First-principles data

formula & symmetry & case & functional & result \\
\hline
Ru2FeAl & P4/mmm & - & DFT-PBEsol & average DOS within approximately ±0.4 eV of the Fermi level 0.710 states/eV per atom; spin polarisation near the Fermi level -1.19 %; max. atomic spin moment m_s 2.514 μB \\
WN & I41md & - & DFT (r2SCAN) & average DOS within approximately ±0.4 eV of the Fermi level 0.389 states/eV per atom \\
SrAg5Se4 & Immm & neutral Ag vacancy (4-fold site), periodic cell with 30 atoms & vdW-DF3-opt2 & average DOS within approximately ±0.4 eV of the Fermi level 0.430 states/eV per atom \\
ScHf4N5 & C2/m & O substituting for N (site 1 of 3), 1/15 substitution & DFT (r2SCAN) & average DOS within approximately ±0.4 eV of the Fermi level 0.285 states/eV per atom \\
CaMg5Sc4 & P4/mmm & neutral Ca-on-Mg antisite (site 3 of 3), periodic cell with 40 atoms & HISS & average DOS within approximately ±0.4 eV of the Fermi level 0.704 states/eV per atom \\
Fe6Pt3PdNi2 & P4/mmm & Co substituting for Fe (site 1 of 3), 16.7% Co substitution & DFT (r2SCAN) & average DOS within approximately ±0.4 eV of the Fermi level 0.719 states/eV per atom; spin polarisation near the Fermi level -60.59 %; net μ_spin per cell 19.92 μB; max. atomic spin moment m_s 3.128 μB \\
TiNbRu6 & P4/mmm & - & MS1 & average DOS within approximately ±0.4 eV of the Fermi level 1.141 states/eV per atom \\
Ta4FeP & P4/mcc & - & HSE12 & average DOS within approximately ±0.4 eV of the Fermi level 0.468 states/eV per atom \\
Ti4CuBi2 & C2/c & - & hybrid DFT (HSE06) & average DOS within approximately ±0.4 eV of the Fermi level 0.819 states/eV per atom \\
Mg2Y & I41/amd & - & DFT (r2SCAN) & average DOS within approximately ±0.4 eV of the Fermi level 0.842 states/eV per atom \\
Au8CdCu5Zn2 & P-1 & intermediate defect pair & DFT-PBEsol & average DOS within approximately ±0.4 eV of the Fermi level 0.305 states/eV per atom \\
Ba2LaTi2O7 & I4/mmm & neutral O vacancy (site 3 of 3), periodic cell with 24 atoms & DFT (r2SCAN) & average DOS within approximately ±0.4 eV of the Fermi level 0.373 states/eV per atom \\